Computed values

Within DFT (PBEsol), MnZrO3 (R3c) (+1.5% biaxial strain in the (0001) plane, other dimensions held) is found to have a magnetic moment of 0.00 μB per atom.

Cu2ZnPbS4 (P-42m, No. 111) was studied in r2SCAN meta-GGA, where its density equals 5.308 g/cc, its mean nearest-neighbour distance equals 2.340 angstrom, its lattice parameter a equals 5.504 angstrom, its cell parameter along the c axis equals 5.451 angstrom and its average Pb-site bond length (4 nearest neighbors) equals 2.575 angstrom.

Within DFT (PBEsol), Ga2Al2B3As7 (R3m, No. 160) (-1.5% biaxial strain in the (0001) plane) is found to have an energy relative to the unstrained structure of 5.137 meV per atom and a mean in-plane normal stress in the tension-positive convention of -2.987 GPa.

Within PET-OMat-S (machine-learned potential), Sr2AuP (R3m, No. 160) is found to have a lowest zone-centre optic mode frequency (negative when imaginary) of 52.20 cm-1.